Simulation summary

amorphous Ta2O5 with 4.7 OH per nm², Hf atom (in C7H12HfNO; bonded to N, O and 5 C, and to 2 O of the surface) of the adsorbed product of the step O-Hf(C5H5)(NMe2)2* + H2O → O-Hf(C5H5)(NMe2)(OH)* + HNMe2 (earlier: HfCp(NMe2)3 binds at O-H and loses NMe2 as HNMe2), coverage 0.79 per nm²
functional: PBEsol ΔSCF on r2SCAN+rVV10 geometries
remark: not checked against measurements; one small patch, and a learned potential made the glass; the surface is metastable, as it has a lower form; the product may have lower forms; less sure for a transition metal in a compound
core-level Hf 4f7/2 binding-energy shift (relative to Hf bonded to 3 N and 5 C in gaseous HfCp(NMe2)3): 0.60 eV

amorphous multicomponent oxide with In, Ga and Zn cations in a mole ratio of 1:3:6, O atom (bonded to 1 In, 1 Ga and 1 Zn; 2.50 Å from the defect) at interstitial H (charge +1; as a hydroxyl; nearest metals Zn at 2.5 Å, Zn at 2.5 Å, Zn at 2.6 Å, Ga at 3.1 Å and In at 3.6 Å)
functional: LAK on r2SCAN geometries
remark: such values missed their lab check; a learned potential made the glass; includes a lasting rearrangement of the glass; the sign means little, as η is near 1
quadrupole coupling C_Q of ¹⁷O: -2.48 MHz

bare Ru(0001), band of the antisymmetric deformation of CH3 bonded to C (4 modes per cell) at the reacting site before the step ZnEt* → Zn* + Et* (earlier: ZnEt2 dissociates at its bond to Et), 1.0 nm² cell
functional: r2SCAN+rVV10
remark: such values missed their lab check in r2SCAN+rVV10
harmonic wavenumber (intensity-weighted mean): 1465 cm-1
harmonic wavenumber with D in place of H: 1057 cm-1

amorphous oxide of In and Ga in the atomic ratio 2:1, In atom (neighbours O at 2.06, 2.11, 2.15, 2.37 and 2.57 Å; H at 1.85 Å; nearest metal Ga at 3.28 Å; 1.85 Å from the defect) at interstitial H (charge -1; as H on metal; nearest metals In at 1.9 Å, In at 1.9 Å, Ga at 2.6 Å, In at 3.2 Å and Ga at 3.3 Å)
functional: HSE06 ΔSCF on r2SCAN geometries
remark: not checked against measurements; a learned potential made the glass; usually not the lowest form at this charge; includes a lasting rearrangement of the glass; without the cell's charged background, about 0.2 eV higher per unit of positive charge
core-level In 3d binding-energy shift (relative to its element's mean in the defect-free film): -0.29 eV

Au3Hf (Pmmn, orthorhombic), (001) surface on top, [100] current flow, single-crystal, purely diffuse surfaces, a the shorter of the a and b axes
functional: r2SCAN + a Boltzmann size-effect model
remark: not checked against measurements; its bulk resistivity comes from a calculation that missed its lab check
square-wire resistivity at 295 K (5 nm wide): 59.7 μΩ cm
square-wire resistivity at 295 K (10 nm wide): 39.6 μΩ cm
square-wire resistivity at 295 K (20 nm wide): 29.9 μΩ cm

hydroxylated monoclinic HfO2(001), with 7.6 bridging OH per nm², surface Hf atom (bonded to 6 O, and to F of the adsorbate; 1.0 Å below the adsorbate-free surface's top heavy atom; Hf-O 2.06 to 2.27 Å, Hf-adsorbate F 1.99 Å; one of 2 alike) beside reacted NF3 (split into NO (with O from the slab, on O) and 3 × F (on Hf)), coverage 0.95 per nm²
functional: PBEsol ΔSCF on r2SCAN+rVV10 geometries
remark: its lab check passed, but had no case like this; its calibration, in a metal, may not carry over; other products may be lower; less sure for a transition metal in a compound
core-level Hf 4f7/2 binding energy (from the vacuum level of the adsorbate-free surface, calibrated to one measured line): 21.47 eV

w-AlN, Li on the Al site (Li_Al), charge +1, spin 3/2, about C3v symmetry, nucleus: Li with 4 N at 2.01 to 2.10 Å, part of the defect, 2.09 Å from the atom with the most spin
functional: r2SCAN on HSE06 geometries
isotropic ⁷Li hyperfine coupling a: -7.12 MHz
axial ⁷Li hyperfine coupling b (A∥ = a + 2b): -0.91 MHz
quadrupole coupling eQVzz/h of ⁷Li: 0.12 MHz
net spin on the atom (in its Voronoi cell): 0.117 electrons

α-cristobalite SiO2(101) with 4.9 single silanols per nm², band of the O-H stretch of weakly hydrogen-bonded OH bonded to Si (the higher in wavenumber of 2 such; 2 modes per cell) at the reacting site before the step O-SiMe3* + BCl3 → O-BCl2* + SiMe3Cl (earlier: SiMe3(NMe2) binds at O-H and loses NMe2 as HNMe2), 1.6 nm² cell
functional: r2SCAN+rVV10
remark: such values missed their lab check in r2SCAN+rVV10
harmonic wavenumber (intensity-weighted mean): 3751 cm-1
harmonic wavenumber with D in place of H: 2732 cm-1

NH2-treated Ga dangling bond (N3 back-bonded) near the SiO2/GaN interface on the polar faces, at a depth of 0.6 Å in GaN, measured from interface 1 between its Ga face (0001) and SiO2
functional: HISS
remark: one site in one model; the site was built around H, so may be tight; a lower structure may be missing; the passivant also bonds to other atoms; its depth differs with its charge; not checked against measurements
passivation reaction energy (negative if exothermic) exchanging atoms with N2 molecules and H2 molecules (Fermi level at mid-gap of GaN): -1.13 eV
passivation reaction energy (negative if exothermic) from NH3, releasing 1/2 H2 (Fermi level at mid-gap of GaN): 0.09 eV

CH3CH2CH3 on Ir(100)
functional: optB88-vdW//rev-vdW-DF2
remark: the same calculation in rev-vdW-DF2 missed its lab check
adsorption energy (negative if bound): -0.51 eV
formation energy (against CH4(g) and H2(g)): 0.82 eV

α-quartz GeO2, P-Hf pair (P_Ge–Hf_Ge), charge +1, C1 symmetry, local vibrational mode: the 6th highest of 9, in a phonon gap
functional: r²SCAN
share of the mode's kinetic energy (on a nearby Ge, the lower in share of 2 such): 0.04
angle of the motion from the c axis (for the defect's P): 8 degrees

amorphous In-Ga-Zn oxide (In:Ga:Zn = 3:2:1), O atom (bonded to 2 In and 2 Ga; 2.44 Å from the defect) at interstitial H (charge -1; as H on metal; nearest metals Ga at 1.7 Å, Zn at 1.7 Å, Ga at 2.4 Å, In at 2.9 Å and In at 2.9 Å)
functional: HSE06 on r2SCAN geometries
remark: such values missed their lab check; a learned potential made the glass; usually not the lowest form at this charge; the sign means little, as η is near 1
quadrupole coupling C_Q of ¹⁷O: 2.02 MHz

Au at the Ru(0001)/TiN(111) coincidence interface with Ti-terminated TiN, substituting at the most open Ru lattice site, areal density one solute per 1.01 nm², 16:13 cell matching, rotation angle 13.9°, TiN in-plane strains of 0.3% and 0.3%
functional: r²SCAN
remark: not checked against measurements; an idealized interface, with no sites tried inside the TiN
segregation energy from a substitutional site in bulk Ru (negative if bound): -0.84 eV

BN (F-43m, cubic), primary N recoil, primary knock-on atom with 4 bonds to B, initial kinetic energy 56.3 eV, directed along [0.32 -0.48 1], 26° from head-on with a bonded neighbor, aimed 0.6 Å wide of the N atom 4.4 Å ahead, one 184-atom simulation at 0 K
functional: r2SCAN molecular dynamics
distance of the struck atom from its site (at 2.43 fs): 0.65 Å
distance of the struck atom from its site (at 3.7 fs): 0.94 Å
distance of the struck atom from its site (at 5.16 fs): 1.20 Å
distance of the struck atom from its site (at 8.13 fs): 1.68 Å
distance of the struck atom from its site (at 11.37 fs): 2.17 Å
distance of the struck atom from its site (at 17.13 fs): 2.69 Å

adsorbed Al(CH3)F on Al-terminated NiAl(100)
functional: optB88-vdW//rev-vdW-DF2
remark: the same calculation in rev-vdW-DF2 missed its lab check
formation energy (against Al(s), CH4(g), HF(g) and H2(g)): -2.55 eV

gas-phase dissociative electron attachment e⁻ + PtCpMe3 → PtMe3 + Cp⁻
functional: B2GP-PLYP-D3(BJ)//ωB97X-D3(BJ)
remark: not checked against measurements
thermochemical threshold energy at 0 K: 1.64 eV